First-principles data

We ran r²SCAN with independent particles and HSE06's gap, at 589 nm on rhombohedral LiSr$_{2}$ReO$_{6}$ (R-3, #148) and found that its refractive-index anisotropy Δn at 589 nm (when below the direct energy gap) is 0.000 and its real part of the refractive index at 589 nm (provided the direct gap exceeds the photon energy) is 2.34.
We ran r²SCAN with independent particles and HSE06's gap, at 589 nm on ZnO and found that its refractive-index anisotropy Δn at 589 nm (when below the direct energy gap) is 0.004 and its real part of the refractive index at 589 nm (provided the direct gap exceeds the photon energy) is 2.05.
When orthorhombic LiMg$_{2}$TcN$_{4}$ (Pmn2$_{1}$, #31) is calculated with r²SCAN with independent particles and HSE06's gap, at 589 nm, the refractive-index anisotropy Δn at 589 nm (when below the direct energy gap) is 0.005 and the real part of the refractive index at 589 nm (provided the direct gap exceeds the photon energy) is 2.58.
When rhombohedral ordered Hf$_{0.5}$Zr$_{0.5}$OSe (R3m, #160) is calculated with r²SCAN with independent particles and HSE06's gap, at 589 nm, the refractive-index anisotropy Δn at 589 nm (when below the direct energy gap) is 0.319 and the real part of the refractive index at 589 nm (provided the direct gap exceeds the photon energy) is 2.86.